{"formula": "amorphous InGaZnO4", "case": "In atom (neighbours O at 2.07, 2.14, 2.20, 2.24, 2.40 and 2.51 Å; H at 2.13 Å; nearest metal In at 3.21 Å; 2.13 Å from the defect) at interstitial H (charge 0; as H on metal; nearest metals Zn at 1.7 Å, In at 2.1 Å, In at 2.7 Å, In at 3.1 Å and Ga at 3.3 Å)", "xc": "LAK on r²SCAN geometries", "remark": "a learned potential made the glass; the structure isn't a minimum in HSE06; the isotropic part lacks core polarization; this form is never the stable one in HSE06", "¹¹⁵In Fermi contact hyperfine coupling [MHz]": -156, "¹¹⁵In hyperfine coupling tensor principal component (smallest in magnitude) [MHz]": -133, "middle eigenvalue of the In-115 hyperfine matrix (ordered by magnitude) [MHz]": -165, "principal ¹¹⁵In hyperfine coupling constant of greatest magnitude [MHz]": -170}